DFT results

| Crystal | Space group | Theory | Formation energy per atom [eV per atom] |
|---|---|---|---|
| monoclinic K2Ag4S3 | C2/m, monoclinic | DFT-HSE06 | -0.57 |